Calculations on NaLi6V8B18F2 in P3m1 with DFT-r2SCAN yield a crystal density of 3.50 g cm⁻³, an energy relative to competing phases of 29 meV per atom, an atomisation energy per atom of 5.50 eV/atom and a Fermi-level density of states of 0.32 per eV per atom.
With DFT-r2SCAN, we obtain for Co$_2$SiP in C2/m a crystal density of 6.35 g cm⁻³, an energy relative to competing phases of 161 meV per atom, an atomisation energy per atom of 4.73 eV/atom and a Fermi-level density of states of 0.31 per eV per atom.